Calculated properties

formula, symmetry, case, method, result
Co2Ge2Si, "P-3m1, #164", -, MACE-MPA-0 (machine-learned potential), bulk elastic modulus 180 GPa
Sb3Se2, "R-3m, #166", fixed Sb3Te2 cell, PBEsol, computed energy gap 0.00 eV